Computed values

Task: estimate the PET-OMAD-S (machine-learned potential) result for Cu2GeP2 (space group I-42d) (remark: without LO-TO splitting).
Answer: highest zone-center phonon frequency 402 cm⁻¹